First-principles data

Crystal	System	Theory	Remark	Result
breakdown of CHCHCCCH already adsorbed on Co/Si-terminated CoSi2(110) into C2H2* and CHCC*	-	harmonic transition-state theory on optB88-vdW//rev-vdW-DF2	the same calculation in rev-vdW-DF2 missed its lab check on barriers	base-10 logarithm of the per-site reverse rate constant in s⁻¹ at 300 °C and unit coverages 1.3
RuCl4* on CH3-precovered Ru(0001), 5.9 CH3 nm⁻²	1.02 nm² surface supercell	r2SCAN+rVV10//rev-vdW-DF2	the same calculation in rev-vdW-DF2 missed its lab check on clean surfaces; may be bound too weakly, as this method favours another spin	E_ads (negative if bound) -4.63 eV
amorphous InGaZnO4 slab bearing 6.9 OH per square nanometer of surface	band of the O-H stretch of OH bonded to Al (one mode per cell) at the reacting site after the step O-AlMe(OiPr)* + H2O → O-Al(OH)(OiPr)* + CH4 (earlier: AlMe2(OiPr) monomer binds at O-H and loses Me as CH4), 1.2 nm² supercell	rev-vdW-DF2	one small patch, and a learned potential made the glass; the product may have lower forms	avg. bond length (stretching bonds) 0.965 Å
single tungsten adatom on Ta(110) whose surface layer is a quarter Ru	-	r2SCAN+rVV10	not checked against measurements; the added element's arrangement is assumed	lowest hopping diffusion barrier 1.696 eV; Ea (exchange mechanism, adatom with surface atom) 1.124 eV
α-PdCl2 (110) surface	ligand transfer Cl* + Zn(C2H5)2 → C2H5* + ZnCl(C2H5), which hands C2H5 to a top Pd atom (originally bonded to 4 Cl), surface unit cell of 1.55 nm²	r2SCAN+rVV10	-	zero-point correction to the activation barrier from the adsorbed state -0.02 eV; zero-point energy correction to the transition-state energy, relative to the separated reactants -0.03 eV; ΔZPE of adsorption before reaction 0 eV; zero-point energy correction to the reaction energy, from separated reactants to separated products -0.04 eV
third intermediate in the aqueous cleavage of the Sn-O bond of Sn(CH3)2(OH)-OSn(OH)2CH3 (a cluster model of a tin-oxo resist) by HF2⁻	3 further explicit waters, etchant at 1 mol/L, a path on which the metal first binds the new group; at this point: with the bond whole and a new group other than water on the metal	B3LYP-D4/C-PCM	-	Sn(central)–O(leaving) bond length 2.070 Å
Ta at an Al site of the [1-10] Σ9 (221) symmetric tilt grain boundary in NiAl with the CsCl structure	0.74 nm² per solute atom	r2SCAN	not checked against measurements	E_seg at the most stable segregation site, relative to a substitutional site in bulk NiAl (negative if bound) -0.79 eV
rutile SnO2	complex formed by substitutional tantalum on the tin site and substitutional nitrogen on the oxygen site, ground-state structure at each charge state q	HSE06	the pair may not be bound; the supercell may bias an open shell's anisotropy; not checked against measurements	sensitivity of the defect formation energy to biaxial tensile strain in the (001) plane, charge state +1, electron chemical potential at the VBM -44 meV/%; formation energy change per unit tensile strain under [100] uniaxial stress, q = +1, EF at the valence band maximum -9 meV/%